Task: estimate the r²SCAN result for K2ZrPoO6 (space group P4/mmm) (P4/mmm order with 33% unlike pairs).
Answer: density of states within about 0.4 eV of the Fermi level 0.301 states/eV per atom and energy relative to the Fm-3m order 76.06 meV/atom

Q: What does DFT-LDA give for Ni$_8$AuPdSn$_2$ (space group P3m1)?
A: The density of states within about 0.4 eV of the Fermi level is 1.158 states/eV per atom.

Q: What does r2SCAN+SOC give for NbMo$_{15}$ (space group Pm$\bar{3}$m)?
A: The density of states within about 0.4 eV of the Fermi level is 0.562 states/eV per atom.

Task: estimate the DFT-LDA result for SnMo$_3$S$_6$Te$_2$ (space group P3m1).
Answer: density of states within about 0.4 eV of the Fermi level 0.117 states/eV per atom

Task: estimate the PBEsol+U result for CaLaGdCu6 (space group P6/mmm).
Answer: density of states within about 0.4 eV of the Fermi level 0.589 states/eV per atom, spin polarisation near the Fermi level 4.93 % and largest spin moment on one atom 7.196 μB

Task: estimate the PBEsol+SOC result for PtNi$_3$ (space group I4/mmm) (AFM, alternating (100) planes).
Answer: density of states within about 0.4 eV of the Fermi level 2.017 states/eV per atom and largest spin moment on one atom 0.020 μB

Q: What does HISS give for EuCu4Sn2 (space group I4/mcm)?
A: The density of states within about 0.4 eV of the Fermi level is 0.229 states/eV per atom, the spin polarisation near the Fermi level is -0.20 % and the largest spin moment on one atom is 7.002 μB.

Task: estimate the rMS-RPBEl result for RuZr$_5$N$_5$ (space group C2/m) (+1.5% [100] uniaxial strain).
Answer: density of states within about 0.4 eV of the Fermi level 0.524 states/eV per atom

Q: What does DFT-LDA give for Fe3Si4 (space group C2/m) (spins alternating (010) planes)?
A: The density of states within about 0.4 eV of the Fermi level is 0.927 states/eV per atom and the largest spin moment on one atom is 1.030 μB.

Q: What does HSE give for Hf$_2$TaWCr$_8$ (space group P$\bar{4}$m2)?
A: The density of states within about 0.4 eV of the Fermi level is 0.487 states/eV per atom.

Task: estimate the GGA-PBEsol result for Ge6Si5C3 (space group Cm) (-2% uniaxial strain along [001]).
Answer: density of states within about 0.4 eV of the Fermi level 0.080 states/eV per atom, energy relative to the unstrained cell 3.036 meV/atom and uniaxial stress, positive in tension -2.793 GPa

Q: What does mBEEF give for Zr3Co4Si4 (space group Immm)?
A: The density of states within about 0.4 eV of the Fermi level is 0.631 states/eV per atom.

Task: estimate the r²SCAN result for CrHfCN (space group I-4m2).
Answer: density of states within about 0.4 eV of the Fermi level 0.241 states/eV per atom, spin polarisation near the Fermi level 41.88 % and largest spin moment on one atom 2.559 μB

Task: estimate the r²SCAN result for Nb16CuPt (space group Cmmm) (+2.4% biaxial strain in the (010) plane).
Answer: density of states within about 0.4 eV of the Fermi level 0.956 states/eV per atom, energy relative to the unstrained cell 12.17 meV/atom and mean in-plane stress, positive in tension 4.275 GPa

Task: estimate the GGA-PBEsol result for ZrHfN$_2$ (space group P3m1) (using the ZrTiN$_2$ cell parameters).
Answer: density of states within about 0.4 eV of the Fermi level 0.264 states/eV per atom

Task: estimate the OFR2 result for Ti$_3$ZrS$_3$Se$_5$ (space group Cm) (at 2 gigapascals) (remark: doubtful: the average over energy may be far from the value at the Fermi level itself, and can even change the other way).
Answer: density of states within about 0.4 eV of the Fermi level 0.276 states/eV per atom

Task: estimate the vdW-DF2 result for Nb$_2$Cu$_3$Al (space group P6$_3$/mmc).
Answer: density of states within about 0.4 eV of the Fermi level 1.143 states/eV per atom and largest spin moment on one atom 0.000 μB

Q: What does vdW-DF-cx give for CoPt$_2$Ni$_8$ (space group C2/m) (+1% (010) biaxial strain)?
A: The density of states within about 0.4 eV of the Fermi level is 1.418 states/eV per atom, the spin polarisation near the Fermi level is -55.95 % and the largest spin moment on one atom is 1.791 μB.

Task: estimate the HSE result for Co$_6$CdCu$_2$Si$_3$ (space group Cmmm) (remark: doubtful: a missing or small moment may come from starting with too little spin, or none).
Answer: density of states within about 0.4 eV of the Fermi level 0.303 states/eV per atom

Task: estimate the MS-PBEl result for HoPo (space group I4/mmm).
Answer: density of states within about 0.4 eV of the Fermi level 0.985 states/eV per atom and largest spin moment on one atom 3.351 μB

Q: What does DFT-LDA give for In$_3$GaAl$_2$PN$_5$ (space group Cm)?
A: The density of states within about 0.4 eV of the Fermi level is 0.060 states/eV per atom.

Q: What does DFT-LDA give for Pt$_2$PdSe$_6$ (space group P$\bar{3}$1m) (P$\bar{3}$1m chemical order, 67% hetero-pairs)?
A: The density of states within about 0.4 eV of the Fermi level is 0.319 states/eV per atom.

Q: What does LDA+SOC give for HfSn2WSe8 (space group P3m1)?
A: The density of states within about 0.4 eV of the Fermi level is 0.267 states/eV per atom.

Task: estimate the GGA-PBEsol result for Sc6Zn6SnPb2 (space group C2/m).
Answer: density of states within about 0.4 eV of the Fermi level 0.736 states/eV per atom